Simulation summary

Crystal & Symmetry & Case & Functional & Remark & Result & experiment \\
\hline
Cu2NF & I4_1/amd & - & r2SCAN & - & mass density 6.433 g/cm^3; mean NN distance 2.014 angstrom; unit-cell edge length a 4.021 angstrom; c 10.23 angstrom; mean distance d_avg of the 5 nearest atoms from the Cu site 2.069 angstrom & - \\
magnesium niobium nitride (Mg2NbN3) & Cmce & - & r2SCAN & - & mass density 4.049 g/cm^3; mean NN distance 1.963 angstrom; unit-cell edge length a 5.718 angstrom; lattice parameter b 10.68 angstrom; c 9.858 angstrom; mean distance d_avg of the 4 nearest atoms from the Nb site 1.957 angstrom & - \\
Rh4Au2Ni5 & P-1 & - & PBEsol & - & mass density 12.92 g/cm^3; mean NN distance 2.557 angstrom; unit-cell edge length a 4.557 angstrom; lattice parameter b 5.833 angstrom; c 5.873 angstrom; mean distance d_avg of the 12 nearest atoms from the Au site 2.652 angstrom & - \\
Cr7Ga3 intermetallic & C2/m & - & r2SCAN & doubtful & mass density 6.758 g/cm^3; mean NN distance 2.562 angstrom; lattice parameter b 4.231 angstrom; c 5.260 angstrom; angle β between the conventional lattice vectors a and c 106.4 °; mean distance d_avg of the 12 nearest atoms from the Cr site 2.748 angstrom & - \\
CaMnAl6 intermetallic & P4/mmm & - & PBEsol & - & mass density 2.836 g/cm^3; mean NN distance 2.606 angstrom; unit-cell edge length a 4.101 angstrom; c 8.944 angstrom; mean distance d_avg of the 16 nearest atoms from the Ca site 3.405 angstrom & - \\
CaPdAuGa2 intermetallic & I-4m2 & at 2.5 GPa & r2SCAN & - & mass density 8.402 g/cm^3; mean NN distance 2.662 angstrom; mean distance d_avg of the 4 nearest atoms from the Au site 2.528 angstrom & - \\
cadmium gold phosphide (CdAu5P) & P4/mmm & - & PBEsol & - & mass density 15.17 g/cm^3; mean NN distance 2.669 angstrom; unit-cell edge length a 4.201 angstrom; c 6.996 angstrom; mean distance d_avg of the 12 nearest atoms from the Cd site 2.931 angstrom & - \\
magnesium copper oxide (MgCu7O8) & Cm & - & r2SCAN & - & mass density 5.503 g/cm^3; mean NN distance 1.924 angstrom; unit-cell edge length a 10.60 angstrom; lattice parameter b 6.263 angstrom; c 7.582 angstrom; angle β between the conventional lattice vectors a and c 134.2 ° & - \\
In2ScPd3 & P4/mmm & - & PBEsol & - & mass density 9.533 g/cm^3; mean NN distance 2.811 angstrom; unit-cell edge length a 3.301 angstrom; c 9.491 angstrom; mean distance d_avg of the 14 nearest atoms from the In site 3.015 angstrom & - \\
USb & Pm-3m & - & PBEsol & - & mass density 12.13 g/cm^3; mean NN distance 3.174 angstrom; unit-cell edge length a 3.665 angstrom; min. NN distance for U 3.174 angstrom & USb (NaCl type, Fm-3m): density 9.98 g/cm³ \\
Ni4Au5 intermetallic & I4/mmm & - & PBEsol & - & mass density 15.95 g/cm^3; mean NN distance 2.613 angstrom; unit-cell edge length a 8.447 angstrom; c 3.559 angstrom; mean distance d_avg of the 12 nearest atoms from the Ni site 2.702 angstrom & - \\
ScCd2Zn intermetallic & Fm-3m & - & PBEsol & - & mass density 7.439 g/cm^3; mean NN distance 2.896 angstrom; unit-cell edge length a 6.689 angstrom; mean distance d_avg of the 8 nearest atoms from the Cd site 2.896 angstrom & - \\
TaVS5 & P-1 & - & PBEsol & - & mass density 5.089 g/cm^3; mean NN distance 2.251 angstrom; unit-cell edge length a 5.548 angstrom; lattice parameter b 6.806 angstrom; c 7.503 angstrom; average first-shell bond length around the S site 2.313 angstrom & - \\
VPtPdCu intermetallic & F-43m & - & r2SCAN & - & mass density 12.55 g/cm^3; mean NN distance 2.615 angstrom; unit-cell edge length a 6.039 angstrom; mean distance d_avg of the 8 nearest atoms from the V site 2.615 angstrom & - \\
Ba2SrZr2TiO9 & P-3m1 & - & HSE06 & - & mass density 5.922 g/cm^3; mean NN distance 2.192 angstrom; unit-cell edge length a 5.797 angstrom; c 7.097 angstrom; mean distance d_avg of the 6 nearest atoms from the Ti site 1.976 angstrom & - \\
Zn3SnSe2Te2 & R3m & - & r2SCAN & - & mass density 6.555 g/cm^3; mean NN distance 2.772 angstrom; unit-cell edge length a 4.019 angstrom; c 39.56 angstrom; mean distance d_avg of the 6 nearest atoms from the Zn site 2.799 angstrom & - \\
Gd3Pd3AlGa2 intermetallic & Amm2 & - & PBEsol & - & mass density 9.079 g/cm^3; mean NN distance 2.747 angstrom; unit-cell edge length a 4.003 angstrom; lattice parameter b 12.36 angstrom; c 7.080 angstrom; mean distance d_avg of the 9 nearest atoms from the Pd site 2.828 angstrom & - \\
sodium uranium oxide (Na4UO5) & I4/m & - & r2SCAN & - & mass density 5.242 g/cm^3; mean NN distance 2.175 angstrom; unit-cell edge length a 7.488 angstrom; c 4.633 angstrom; mean distance d_avg of the 6 nearest atoms from the Na site 2.427 angstrom & a = 7.557, c = 4.641 Å \\
Cr4Al23 intermetallic & P6_3/mmc & - & r2SCAN & - & mass density 3.353 g/cm^3; mean NN distance 2.592 angstrom; unit-cell edge length a 7.545 angstrom; c 16.65 angstrom; mean distance d_avg of the 12 nearest atoms from the Cr site 2.636 angstrom & - \\
tin telluride (SnTe2) & R-3m & - & r2SCAN+rVV10 & - & mass density 6.591 g/cm^3; mean NN distance 2.983 angstrom; unit-cell edge length a 4.214 angstrom; c 36.76 angstrom; min. NN distance for Sn 2.977 angstrom & - \\
Ag2CuSiSTe3 & Cm & - & r2SCAN & - & mass density 5.729 g/cm^3; mean NN distance 2.409 angstrom; unit-cell edge length a 7.792 angstrom; lattice parameter b 8.393 angstrom; c 7.464 angstrom; angle β between the conventional lattice vectors a and c 120.9 ° & - \\
YNiPb2 & Cmcm & - & r2SCAN & - & mass density 9.683 g/cm^3; mean NN distance 2.703 angstrom; unit-cell edge length a 4.386 angstrom; lattice parameter b 18.38 angstrom; c 4.783 angstrom; average first-shell bond length around the Pb site 2.692 angstrom & - \\
lead germanide (PbGe3) & P3m1 & - & r2SCAN & - & mass density 6.569 g/cm^3; mean NN distance 2.522 angstrom; unit-cell edge length a 3.851 angstrom; c 16.73 angstrom; mean distance d_avg of the 4 nearest atoms from the Pb site 3.590 angstrom & - \\
TiCuPtAl & F-43m & - & r2SCAN & - & mass density 9.697 g/cm^3; mean NN distance 2.647 angstrom; unit-cell edge length a 6.113 angstrom; mean distance d_avg of the 12 nearest atoms from the Cu site 2.783 angstrom & - \\